Simulation summary

Sr6Y3Cu8FeO22 in P2/m; r2SCAN+U; formation energy from the elements: -2.14 eV/atom
CuCd2 in Fddd; linear response in r2SCAN; EPC constant λ: 0.36
Ba7Bi3O2 in I4/mmm; rev-vdW-DF2; formation energy from the elements: -1.58 eV/atom
wurtsalt ZnZrN2; r²SCAN; atomic volume: 12.3 Å^3/atom